DFT (LDA) predicts that a (010) film of CaInBr3 (about 14 Å thick, with Ag for the outermost In) has a conduction band minimum below the vacuum level of 3.6 eV.